Within DFT-PBEsol, Na4ZrCO6 (C2) is found to have a theoretical minimum direct band gap of 3.527 eV.

Within DFT-PBE, In$_{2}$Sc$_{2}$YN$_{5}$ (R3m, rhombohedral) is found to have an effective mass of electrons of 0.56 m0.

Within WC, WTaS$_{2}$Se$_{2}$ (P3m1, trigonal) is found to have a theoretical band-gap energy of 0.0 eV.

ordered In$_{0.5}$Ga$_{0.5}$As (Pmm2, orthorhombic) was studied in DFT-PBE (remark: doubtful: it includes the strain energy of another functional's geometry), where its total energy with respect to the Pmn21-ordered phase equals 5.166 meV atom⁻¹.

Within DFT-PBEsol, orthorhombic beryllium silicon nitride is found to have an effective mass of electrons of 0.47 m0.

baddeleyite-type NbNO (P2$_{1}$/c, monoclinic) (under biaxial strain of -1.5% in the (001) plane) was studied in r2SCAN+rVV10, where its effective mass of electrons equals 0.89 m0.

Within AM05, ordered Sc$_{0.5}$Al$_{0.5}$N (R-3m, rhombohedral) is found to have a bulk modulus of 227 GPa.

Within TPSS, Cr$_{3}$Ti$_{3}$C$_{2}$N$_{4}$ (P3m1, trigonal) is found to have a theoretical band-gap energy of 0.0 eV.

CuNiMn$_{2}$Sb$_{2}$ (R3m, rhombohedral) (under uniaxial strain of +0.8% in the [0001] direction) was studied in DFT-PBEsol, where its mean density of states in a window of roughly ±0.2 eV centred on E$_{F}$ equals 0.391 states/eV per atom, its spin polarisation in the vicinity of the Fermi level equals -3.90 %, its largest local spin magnetic moment μ$_{spin}$ equals 3.858 Bohr magnetons, its strain energy per atom equals 0.402 meV atom⁻¹ and its uniaxial stress σ (positive in tension) equals 1.040 GPa.

manganese aluminum (MnAl) (Pm-3m, cubic) (lattice fixed to that of MnFe) was studied in DFT-PBE, where its mean density of states in a window of roughly ±0.2 eV centred on E$_{F}$ equals 0.926 states/eV per atom, its average Fermi velocity equals 3.038 10⁵ m/s, its spin polarisation in the vicinity of the Fermi level equals -83.28 % and its largest local spin magnetic moment μ$_{spin}$ equals 1.916 Bohr magnetons. Experiment gives unstrained MnAl (τ, P4/mmm) an ordered moment of 1.94 μB (for Mn).

Hg$_{3}$S$_{2}$Te (C2, monoclinic) (under biaxial strain of +3.6% in the (100) plane) was studied in PBE+D3(BJ), where its V/N equals 27 Å³ per atom.

BeCd4Zn3Se8 (Pm) was studied in r2SCAN+D4, where its effective mass of electrons equals 0.14 m0.

RhIr (Pmmm, orthorhombic) (under uniaxial strain of -1% in the [001] direction) was studied in DFT-r2SCAN, where its maximum first-shell bond length around rhodium equals 2.710 Å and its ⟨ε$_{⊥}$⟩ equals 0.234 %.

GeSb$_{2}$Se$_{4}$ (I-4m2, tetragonal) (at 0.5 GPa) was studied in PET-OMAD-S (machine-learned potential), where its V/N equals 25 Å³ per atom.

Al$_{7}$Ni (P-6m2, hexagonal) (under biaxial strain of +1.5% in the (0001) plane) was studied in EAM (force field), where its strain energy per atom equals 2.935 meV atom⁻¹ and its mean in-plane stress σ$_{∥}$ (positive = tensile) equals 1.882 GPa.

An ultrathin sheet of HgSbSe$_{2}$S was studied in DFT-r2SCAN, where its theoretical band-gap energy equals 1.1 eV.